Computed values

[LDA] zinc-blende titanium monocarbide (110), 10.0 Å thick film (remark: doubtful: it includes the strain energy of another functional's geometry): surface energy γ = 2.20 J/m2; vs measured: TiC (Fm-3m): mean surface energy 1.19 J/m² (polycrystal)
[RPBE] Heusler-type trimanganese silicide (110), 7.9 Å thick film: spin polarization near EF = 11.89 %
[LDA] NbAs (niobium arsenide) (I4₁md, No. 109), (100) surface plane, 6.9 Å thick film: work function Φ = 4.81 eV
[r²SCAN] HfGeSnSiO₈ (I4̄m2, No. 119): ρ = 6.540 g/cc, average nearest-neighbor distance ⟨dNN⟩ = 1.772 Å, lattice constant a = 6.341 Å, lattice parameter c = 6.643 Å, average distance d_avg from Si to the 4 nearest atoms = 1.624 Å, average distance d_avg from Sn to the 4 nearest atoms = 1.945 Å
[TPSS] α-cesium chloride (110), 5.8 Å thick film: EA = 0.85 eV
[r²SCAN] Zn₄Si₃GeN₈ (P1, No. 1), v_Si⁰ (site 2 of 3), supercell of 32 atoms: total spin moment ms of the cell = 4.001 μ_B
[GGA-PBE] Pd (palladium): B0 = 169 GPa; vs measured: bulk modulus 190 GPa (298 K)
[GGA-PBEsol] AlB₃P₄ (P4̄3m, No. 215): enthalpy of formation = -0.21 eV atom⁻¹
[GGA-PBEsol] GaAlPSb (R3m, No. 160), Ge_Sb (next to 1 Al and 3 Ga), 1 out of 8: lattice constant a = 4.057 Å, lattice parameter c = 40.43 Å, average distance from the impurity site to the 4 nearest atoms = 2.420 Å, volume change per atom = -1.764 %
[GGA-PBE] Rb₂FCl (P4/mbm, No. 127): electron effective mass = 0.45 m_0
[GGA-PBEsol] coesite (silicon dioxide), Ag_Si (site 1 of 2), 1 out of 8: computed largest gap near EF = 3.975 eV, computed HOMO-LUMO energy gap ΔEHL = 0.318 eV; vs measured: undoped SiO2 (phase not stated): band gap 9.0 eV (indirect)
[GGA-PBEsol] Pt2GeSi (Pmc21): lattice constant a = 3.651 Å, unit cell dimension b = 6.014 Å, lattice parameter c = 5.649 Å, ρ = 13.14 g/cc, average nearest-neighbor distance ⟨dNN⟩ = 2.434 Å, min. internuclear distance = 2.394 Å
[SevenNet-0 (machine-learned potential)] ferroelectric sodium nitrite, P_O, 1 out of 16: substitution energy E_sub = 3.34 eV
[GGA-PBE] TiGeSb (100) (P4/nmm, No. 129), 5.5 Å thick film (remark: doubtful: it includes the strain energy of another functional's geometry): surface energy γ = 1.27 J/m2
[HSE06@PBE] orthorhombic zinc silicon nitride (010), 6.3 Å thick film: EA = 3.39 eV
[LDA] GaTe (gallium(II) telluride) (R3m, No. 160), two-dimensional (2D) nanosheet, number of layers: 2 (remark: doubtful): VBM depth below vacuum = 5.10 eV; vs measured: GaTe (C2/m): ionisation energy 4.95 eV